| Crystal | Space group | Functional | Result |
|---|---|---|---|
| HfSi2 (hafnium disilicide) | P6222 | r2SCAN meta-GGA | DOS at E_F 0.33 per eV per atom |
| Sc6Ni16Si7 | Fm-3m | r2SCAN meta-GGA | bulk elastic modulus 176 GPa |
| Sr2AgAu6Ga | C2/m | r2SCAN meta-GGA | V/N 23.6 Å³/atom |
| Br6CuI2Tl | P-1 | r²SCAN+rVV10 | mean atoms-in-molecules (AIM) charge on Tl 0.81 e; mean atoms-in-molecules (AIM) charge on Cu 0.80 e; mean atoms-in-molecules (AIM) charge on I 0.29 e; mean atoms-in-molecules (AIM) charge on Br -0.37 e |
| CuTi3Sn2(PO4)6 | P1 | r²SCAN+U | Pugh ratio (K/G) 1.91; longitudinal wave velocity 4.91 km s⁻¹; v_t 2.73 km s⁻¹; Debye velocity 3.04 km s⁻¹; Debye temperature 385 K; amorphous limit of the lattice thermal conductivity 1.0 W/mK |
| TaV2Al | P4/mmm | r2SCAN meta-GGA | V_zz at the Ta nucleus -16.2 ×10²¹ V/m²; η_Q(Ta) 0.00; Ta quadrupolar coupling magnitude 1239 MHz; highest nuclear quadrupole resonance frequency of tantalum 266 MHz; V_zz at the V nucleus -2.85 ×10²¹ V/m²; η_Q(V) 0.90 |
| CV6Zn2 | P-62m | r2SCAN meta-GGA | position of the reflectivity dip 510 nm; minimum reflectance of the dip 54 % |
| Cl10Cs3ORe2 | I4/mmm | r²SCAN+rVV10 | CBM effective mass 44.00 m_0 |
| AgMg3Sc2 | Pmm2 | r2SCAN meta-GGA | number of electrons in occupied 3d states per Sc atom 2.0; centre of gravity of the occupied Sc 3d states with respect to the Fermi energy -1.04 eV; number of electrons in occupied 4d states per Ag atom 9.8; centre of gravity of the occupied Ag 4d states with respect to the Fermi energy -5.00 eV |
| BBiF10Sr | P21/c | r2SCAN meta-GGA | hull distance 0.0 meV per atom; cohesive energy 4.39 eV per atom; theoretical density 4.24 g/cm³; formation energy per atom including spin-orbit coupling -2.881 eV per atom |
| O5PuSrZn | C2/c | r²SCAN+U | Pu-projected spin moment magnitude from a calculation with spin-orbit coupling 1.87 Bohr magnetons |
| NbCr2P | Cmcm | r2SCAN meta-GGA | V/N 13.9 Å³/atom |